Calculated properties

Pd3Pt in I4/mmm | r2SCAN meta-GGA | Pd 4d partial density of states at the Fermi level per eV per Pd atom 1.06 | Pt 5d partial density of states at the Fermi level per eV per Pt atom 1.24
Au$_{2}$Ag in Immm, #71 | r2SCAN meta-GGA | Ag 4d partial density of states at the Fermi level per eV per Ag atom 0.048 | Au 5d partial density of states at the Fermi level per eV per Au atom 0.072
Sn$_{4}$Mn$_{6}$LaGe$_{2}$ in P6/mmm, #191 | r2SCAN meta-GGA | Ge 4p partial density of states at the Fermi level per eV per Ge atom 0.29
PdNiB in Fdd2, #43 | r2SCAN meta-GGA | Ni 3d partial density of states at the Fermi level per eV per Ni atom 0.42 | Pd 4d partial density of states at the Fermi level per eV per Pd atom 0.28 | B 2p partial density of states at the Fermi level per eV per B atom 0.27
Ag$_{8}$Ge in I4/mmm, #139 | r2SCAN meta-GGA | Ag 4d partial density of states at the Fermi level per eV per Ag atom 0.041 | Ge 4s partial density of states at the Fermi level per eV per Ge atom 0.058 | Ge 4p partial density of states at the Fermi level per eV per Ge atom 0.64
Sn$_{4}$ZnNi$_{15}$ in P4/mmm, #123 | r2SCAN meta-GGA | Ni 3d partial density of states at the Fermi level per eV per Ni atom 0.72 | Zn 3d partial density of states at the Fermi level per eV per Zn atom 0.016 | Sn 5s partial density of states at the Fermi level per eV per Sn atom 0.065 | Sn 5p partial density of states at the Fermi level per eV per Sn atom 0.12
Y$_{3}$CaAs$_{4}$ in P2/c, #13 | r2SCAN+rVV10 | Ca 3d partial density of states at the Fermi level per eV per Ca atom 0.19 | Y 4d partial density of states at the Fermi level per eV per Y atom 0.15 | As 4s partial density of states at the Fermi level per eV per As atom 0.003 | As 4p partial density of states at the Fermi level per eV per As atom 0.53
AgCu$_{4}$Sc$_{5}$ in P4/mmm, #123 | r2SCAN meta-GGA | Sc 3d partial density of states at the Fermi level per eV per Sc atom 0.80 | Cu 3d partial density of states at the Fermi level per eV per Cu atom 0.11 | Ag 4d partial density of states at the Fermi level per eV per Ag atom 0.055
PdNi$_{6}$V$_{2}$ in C2/m, #12 | r2SCAN meta-GGA | V 3d partial density of states at the Fermi level per eV per V atom 1.00 | Ni 3d partial density of states at the Fermi level per eV per Ni atom 0.69 | Pd 4d partial density of states at the Fermi level per eV per Pd atom 0.28
Ni$_{11}$Hf$_{9}$ in I4/m, #87 | r2SCAN meta-GGA | Hf 5d partial density of states at the Fermi level per eV per Hf atom 0.52 | Ni 3d partial density of states at the Fermi level per eV per Ni atom 0.30
GaAu$_{3}$Cu$_{6}$ in P2$_{1}$/m, #11 | r2SCAN meta-GGA | Cu 3d partial density of states at the Fermi level per eV per Cu atom 0.10 | Au 5d partial density of states at the Fermi level per eV per Au atom 0.083 | Ga 4s partial density of states at the Fermi level per eV per Ga atom 0.12 | Ga 4p partial density of states at the Fermi level per eV per Ga atom 0.46
SnCa$_{3}$N in Pm-3m, #221 | r2SCAN meta-GGA | Ca 3d partial density of states at the Fermi level per eV per Ca atom 0.35 | Sn 5s partial density of states at the Fermi level per eV per Sn atom 0.007 | Sn 5p partial density of states at the Fermi level per eV per Sn atom 1.62 | N 2p partial density of states at the Fermi level per eV per N atom 0.28
MnBiSbO$_{6}$ in P4$_{2}$nm, #102 | r2SCAN+U | Bi 6s partial density of states at the Fermi level per eV per Bi atom 0.21 | Bi 6p partial density of states at the Fermi level per eV per Bi atom 0.010 | Mn 3d partial density of states at the Fermi level per eV per Mn atom 0.32 | Sb 5s partial density of states at the Fermi level per eV per Sb atom 0.030 | Sb 5p partial density of states at the Fermi level per eV per Sb atom 0.014 | O 2p partial density of states at the Fermi level per eV per O atom 0.12
TaPd6Au in P4/mmm | r2SCAN meta-GGA | Ta 5d partial density of states at the Fermi level per eV per Ta atom 0.41 | Pd 4d partial density of states at the Fermi level per eV per Pd atom 0.39 | Au 5d partial density of states at the Fermi level per eV per Au atom 0.24
Zn$_{11}$NiHf in C2/m, #12 | r2SCAN meta-GGA | Hf 5d partial density of states at the Fermi level per eV per Hf atom 0.96 | Ni 3d partial density of states at the Fermi level per eV per Ni atom 0.56 | Zn 3d partial density of states at the Fermi level per eV per Zn atom 0.008
GaPtNb in P6$_{3}$/mmc, #194 | r2SCAN meta-GGA | Nb 4d partial density of states at the Fermi level per eV per Nb atom 0.99 | Pt 5d partial density of states at the Fermi level per eV per Pt atom 0.31 | Ga 4s partial density of states at the Fermi level per eV per Ga atom 0.025 | Ga 4p partial density of states at the Fermi level per eV per Ga atom 0.21